Computed values

Calculations on gaseous SiH2Et2⁺ (doublet, cation of: diethylsilane) with ωB97X-D3(BJ) yield a distance between the central Si atom and a coordinating H atom of 1.476 Å, a shortest center-to-ligand Si-C distance of 1.841 Å, a maximum Si–C distance (central atom to ligand) of 2.160 Å, an angle subtended at Si by two C atoms of 103 °, a smallest C–Si–H valence angle of 98 ° and a maximum bond angle θ(C-Si-H) of 118 °. With ωB97X-D3(BJ), we obtain for gaseous SiH(NCO) (name: hydrido(isocyanato)silicon) a d(Si–H) of 1.522 Å, a d(Si–N) of 1.733 Å and a H–Si–N interatomic angle of 95 °. With ωB97X-D3(BJ), we obtain for the gas-phase ligand exchange SiH(N(CH3)2)3 + AlH3 → SiH2(N(CH3)2)2 + AlH2(N(CH3)2) an interatomic distance R(Si-H) of the newly created bond in the first product of 1.49 Å, a Mayer bond order (MBO) of the newly formed Si–H bond in the first product of 0.94, a Hirshfeld partial charge on the Si atom of the first product of 0.38 e, an Al–N internuclear separation for the new bond in the second-listed product of 1.77 Å, a BO_Mayer(Al–N) of the new bond in product 2 of 1.20 and a partial atomic charge of aluminum in the second product (Hirshfeld method) of 0.49 e. Calculations on gaseous SiH2(NMe2)2 with PBE0-D3(BJ) yield a R(Si-H), central atom-ligand of 1.493 Å, a R(Si-N), central atom-ligand of 1.713 Å, an IAO charge on the central Si of 1.05 e and a Bader charge of the central Si atom of 2.95 e. With B3LYP-D4/C-PCM, we obtain for the first transition state in the aqueous cleavage of the Si-H bond of Si(SiH3)3-H (a cluster model of silicon) by water (helped by HF) (3 further explicit waters, etchant at 1 mol/L, associative path; at this point: Si-O forms and 2 H transfers) a silicon–hydrogen separation along the bond to the leaving group of 1.839 Å, an unsigned wavenumber of the imaginary mode of 525 1/cm, an interatomic distance r(Si-O) for the developing bond of 1.811 Å and an entering group–reaction centre–leaving group angle of 178 °. Calculations on the second transition state in the aqueous cleavage of the Si-H bond of SiH(SiH3)2-H (a cluster model of silicon) by water (helped by HF) (3 further explicit waters, etchant at 1 mol/L, associative path; at this point: Si-H breaks and H transfer) with B3LYP-D4/C-PCM yield a silicon–hydrogen separation along the bond to the leaving group of 1.809 Å and an unsigned wavenumber of the imaginary mode of 444 1/cm. Calculations on the intermediate in the aqueous cleavage of the Si-H bond of Si(AsH2)(SiH3)(OH)-H (a cluster model of silicon with arsenic) by water (3 further explicit waters, in pure water, associative path; at this point: adduct) with B3LYP-D4/C-PCM yield a silicon–hydrogen separation along the bond to the leaving group of 1.563 Å. Calculations on gaseous SiH2Et⁺ (singlet, cation of: ethyldihydridosilicon) with ωB97X-D3(BJ) yield a distance between the central Si atom and a coordinating H atom of 1.466 Å, a distance between the central Si atom and a coordinating C atom of 1.798 Å, a C–Si–H interatomic angle of 120 ° and an angle subtended at Si by two H atoms of 119 °. With B3LYP-D4/C-PCM, we obtain for the intermediate in the aqueous cleavage of the Si-H bond of Si(GeH3)F2-H (a cluster model of SiGe) by water (3 further explicit waters, in pure water, associative path; at this point: adduct) a silicon–hydrogen separation along the bond to the leaving group of 1.483 Å, a new Si–O bond length of 1.713 Å and an angle between the newly formed bond and the leaving-group bond of 118 °. With ωB97X-D3(BJ), we obtain for gaseous SiH2 (name: silylene) a distance between the central Si atom and a coordinating H atom of 1.520 Å and an angle subtended at Si by two H atoms of 92 °. With B3LYP-D4/C-PCM, we obtain for the intermediate in the aqueous cleavage of the Si-H bond of SiH(SiH3)2-H (a cluster model of silicon) by F⁻ (3 further explicit waters, etchant at 1 mol/L, associative path; at this point: adduct) a silicon–hydrogen separation along the bond to the leaving group of 1.493 Å, a new Si–F bond length of 1.920 Å and an angle between the newly formed bond and the leaving-group bond of 86 °. With B3LYP-D4/C-PCM, we obtain for the first transition state in the aqueous cleavage of the Si-H bond of SiH(SiH3)2-H (a cluster model of silicon) by HF (3 further explicit waters, etchant at 1 mol/L, associative path; at this point: Si-F forms and 2 H transfers) a silicon–hydrogen separation along the bond to the leaving group of 1.490 Å, an unsigned wavenumber of the imaginary mode of 240 1/cm, an interatomic distance r(Si-F) for the developing bond of 1.976 Å and an entering group–reaction centre–leaving group angle of 85 °. Calculations on the second transition state in the aqueous cleavage of the Si-H bond of Si(GeH3)3-H (a cluster model of SiGe) by water (3 further explicit waters, in pure water, associative path; at this point: Si-H breaks and 2 H transfers) with B3LYP-D4/C-PCM yield a silicon–hydrogen separation along the bond to the leaving group of 1.750 Å and an unsigned wavenumber of the imaginary mode of 902 1/cm. With B3LYP-D4/C-PCM, we obtain for the intermediate in the aqueous cleavage of the Si-H bond of SiH(SiH3)2-H (a cluster model of silicon) by H2F3⁻ (3 further explicit waters, etchant at 1 mol/L, associative path; at this point: adduct) a silicon–hydrogen separation along the bond to the leaving group of 1.489 Å, a new Si–F bond length of 1.945 Å and an angle between the newly formed bond and the leaving-group bond of 86 °. With B3LYP-D4/C-PCM, we obtain for the second transition state in the aqueous cleavage of the Si-H bond of SiH-H on an edge of a ten-atom cage cut from silicon and capped with H, as on a (100) face (a cluster model of silicon) by F⁻ (3 further explicit waters, etchant at 1 mol/L, associative path; at this point: Si-H breaks and H transfer) a silicon–hydrogen separation along the bond to the leaving group of 2.086 Å and an unsigned wavenumber of the imaginary mode of 289 1/cm. Calculations on gaseous SiH2(SH)⁺ (singlet, cation of: dihydrido(sulfanyl)silicon) with ωB97X-D3(BJ) yield a distance between the central Si atom and a coordinating H atom of 1.466 Å, a d(Si–S) of 2.019 Å, an angle subtended at Si by two H atoms of 122 °, a smallest H–Si–S valence angle of 117 ° and a maximum bond angle θ(H-Si-S) of 121 °.